Computed values

We ran r2SCAN+rVV10 on SrCa2LaTe4 (P2/m) and found that its unscreened plasma energy of the conduction electrons is 2.87 eV, its minimum unscreened ħω_p over polarizations is 2.71 eV, its lowest plasmon energy is 1.09 eV, its interband transition threshold is 0.78 eV, its width of the transparency window above the plasmon is 0.00 eV and its solar absorptance of an opaque sample is 76 %. We ran r2SCAN meta-GGA on YPt2O6 (P-31m) and found that its unscreened plasma energy of the conduction electrons is 1.42 eV, its minimum unscreened ħω_p over polarizations is 1.14 eV, its lowest plasmon energy is 0.90 eV, its width of the transparency window above the plasmon is 0.00 eV, its solar absorptance of an opaque sample is 80 % and its light transmittance τv of a 10 nm layer is 82 %.